DFT results

Compound, Symmetry, System, Method, Remark, Result
MgSc2O4, Fd-3m, no spin, r2SCAN, -, crystal density 3.54 g/cc; cohesive energy E_c 6.58 eV per atom
orthorhombic BaInNb2N5, Pna21, -, r2SCAN, -, cell volume per atom 18.5 Å³ per atom
CaNbO3, Pnma, "double counting: following, bands: r2scan, kelvin: 600", r2SCAN+DMFT at 600 K, -, "percentage of magnetic-ion-derived states at the poorer edge of the DMFT gap E_g, reported as 0 if E_g is zero or set by a wide band 0.00 %; DMFT quasiparticle weight Z 0.74"
rhombohedral NiPd2O3, R-3m, -, r2SCAN+U, -, cell volume per atom 11.7 Å³ per atom
SnSi5, P2/m, -, r2SCAN, -, formation energy per atom 0.05 eV per atom
KCo3Os4O12, Im-3, -, r2SCAN, -, net magnetization 0.00 Bohr magnetons per atom
orthorhombic Au2UTe6, Cmcm, -, r2SCAN+rVV10, -, net magnetization 0.00 Bohr magnetons per atom
Al2S3, Cc, -, r2SCAN, -, net magnetization 0.00 Bohr magnetons per atom
orthorhombic NiGe2O5, Pmn21, -, r2SCAN+U, -, crystal density 6.34 g/cc; energy relative to competing phases 59 meV atom⁻¹
InTaF8, P-1, -, r2SCAN+rVV10, -, net magnetization 0.00 Bohr magnetons per atom
Cs3MnCl5, I4/mcm, -, r2SCAN+U+rVV10, -, formation energy per atom -2.10 eV per atom
tetragonal BaV4TlAs4, P4/mmm, -, r2SCAN, -, net magnetization 0.00 Bohr magnetons per atom
SrLa4Ge2BiO, I4/mcm, -, r2SCAN, -, crystal density 6.30 g/cc; energy relative to competing phases 23 meV atom⁻¹; cohesive energy E_c 4.86 eV per atom; D(E_F) 0.48 per eV per atom
tetragonal ScNi4P2(110), P42/mnm, no spin, r2SCAN, -, surface energy per unit area 1.98 J/m2
rhombohedral NaRu(OH)6, R-3, -, r2SCAN+rVV10, -, maximum local magnetic moment 1.62 Bohr magnetons; μ_0M_s 0.00 T; magnetic energy difference ΔE = E_other − E_FM (lowest-energy other order) -13 meV per magnetic atom
orthorhombic W2FePd, Cmme, -, r2SCAN, the magnetic order is undecided, net magnetization 0.00 Bohr magnetons per atom